First-principles data

formula  case  functional  remark  s contribution to the local spin moment in the PAW sphere [electrons]  p-projected spin density integrated over the atomic PAW sphere [electrons]
low-density a-InGaZnO₄ (ρ = 5.24 g/cm³)  O atom (neighbours Ga at 1.84 Å (which has 3 O), Zn at 1.89 Å (4 O), Ga at 1.91 Å (4 O); 2.87 Å from the defect) at an O vacancy (charge +1; the missing O was bonded to 2 Ga and 1 Zn; nearest metals Ga at 1.6 Å, Ga at 1.8 Å, Zn at 2.0 Å, Zn at 3.1 Å and Ga at 3.7 Å)  r²SCAN  a learned potential made the glass; this form is never the stable one in HSE06  0.006  0.058